{"compound": "orthorhombic PdNiSi2", "space_group": "Pmn2_1, No. 31", "system": "neutral Si on the Pd site, 32-atom cell", "method": "DFT (PBEsol)", "mean outward shift of the defect site's first shell of neighbours [Å]": -0.014, "largest shift of a host atom [Å]": 0.124}
{"compound": "orthorhombic TiSiO4 (titanium orthosilicate)", "space_group": "Cmmm, No. 65", "method": "DFT-LDA", "hole mass (harmonic mean over directions) [m_e]": 1.778, "shear modulus (Hill average) [GPa]": 152.6, "Young's modulus (Hill average) [GPa]": 386.4, "Poisson's ratio (Hill average)": 0.266, "longitudinal speed of sound in a polycrystal [km/s]": 10.48}
{"compound": "orthorhombic Ni3Sn", "space_group": "Pmmn, No. 59", "system": "(100) slab, 8.4 Å film", "method": "DFT-LDA", "remark": "doubtful", "density of states within about 0.2 eV of the Fermi level [states/eV per atom]": 0.951}
{"compound": "monoclinic Pb5S2Se3", "space_group": "C2/m, No. 12", "method": "r²SCAN+rVV10", "remark": "doubtful", "mean electron effective mass [electron masses]": 0.16}
{"compound": "NiW", "system": "(110) slab, about 9 Å thick, with Pt for the outermost W", "method": "DFT (PBEsol)", "calculated band gap [eV]": 0.00}
{"compound": "α-germanium(II) selenide", "space_group": "Pnma, No. 62", "system": "2D sheet, 2 layers", "method": "DFT-LDA", "remark": "doubtful", "hole mass (harmonic mean over directions) [m_e]": 0.154}
{"compound": "beta-tin elemental silicon", "method": "DFT-LDA", "lattice constant a [Å]": 4.764, "lattice constant c [Å]": 2.623, "density [g/cm³]": 3.133, "mean distance to the nearest neighbour [Å]": 2.471, "shortest distance between two atoms [Å]": 2.471, "experimental value": "Si (diamond, Fd-3m): density = 2.32 g/cm³ (99.95% purity)"}
{"compound": "α-tin(II) oxide", "system": "2D sheet, 1 layer", "method": "PBE+D3(BJ)", "cleavage energy [J/m²]": 0.55}
{"compound": "ilmenite-type zinc tin trioxide", "space_group": "R-3, No. 148", "system": "(0001) slab, 4.7 Å film", "method": "DFT (PBEsol)", "mean distance to the nearest neighbour [Å]": 1.925, "distance between the film's outermost nuclei [Å]": 2.788, "shortest distance between two atoms [Å]": 1.891}
{"compound": "C14 SrMg2", "space_group": "P6_3/mmc, No. 194", "system": "(10-10) slab, 16.7 Å film", "method": "DFT (PBEsol)", "surface energy [J/m²]": 0.58}
{"compound": "monoclinic In2AlP3", "space_group": "Cc, No. 9", "system": "(010) slab, 18.2 Å film", "method": "DFT-LDA", "electron affinity [eV]": 4.36}
{"compound": "Hf2ZrS6", "space_group": "P-31m", "system": "sheet, 2 layers", "method": "DFT-LDA", "ionization potential [eV]": 6.49}